Simulation summary

1. tetragonal Au2Ca2Sc [P4/mbm]: DFT-r2SCAN ρλ product along the least favorable axis 28.1 ×10⁻¹⁶ Ω m²
2. orthorhombic GaTi3 [Pmmn]: DFT-r2SCAN ρλ product along the least favorable axis 30.0 ×10⁻¹⁶ Ω m²
3. trigonal La2PdPtSb2 [P3m1]: r2SCAN+rVV10 ρλ product along the least favorable axis 295 ×10⁻¹⁶ Ω m²
4. Zr6ON [R32]: DFT-r2SCAN ρλ product along the least favorable axis 31.9 ×10⁻¹⁶ Ω m²
5. hexagonal IrRu3Y2 [P6_3/mmc]: DFT-r2SCAN ρλ product along the least favorable axis 17.0 ×10⁻¹⁶ Ω m²
6. orthorhombic IrPt2V3 [Imma]: DFT-r2SCAN ρλ product along the least favorable axis 20.8 ×10⁻¹⁶ Ω m², transport spin polarisation -6 %
7. tetragonal CuMg8Zn4 [I4/m]: DFT-r2SCAN ρλ product along the least favorable axis 12.0 ×10⁻¹⁶ Ω m²
8. orthorhombic Ag7Al3 [Pmm2]: DFT-r2SCAN ρλ product along the least favorable axis 19.0 ×10⁻¹⁶ Ω m²
9. Ba2Au5Sn3 [Ibam]: DFT-r2SCAN ρλ product along the least favorable axis 35.4 ×10⁻¹⁶ Ω m²
10. tetragonal Pd6TaV [P4/mmm]: DFT-r2SCAN ρλ product along the least favorable axis 42.4 ×10⁻¹⁶ Ω m²
11. rhombohedral Au7Ge2K4 [R-3m]: DFT-r2SCAN ρλ product along the least favorable axis 54.8 ×10⁻¹⁶ Ω m²
12. orthorhombic InLa2Pd2 [Immm]: DFT-r2SCAN ρλ product along the least favorable axis 16.6 ×10⁻¹⁶ Ω m²